Computed values

- yttrium orthoaluminate (YAlO3) (No. 155), +2.4% uniaxial deformation along [1-100], cell otherwise fixed: r²SCAN strain energy Es 6.462 meV/atom, uniaxial stress σ (positive in tension) 7.364 GPa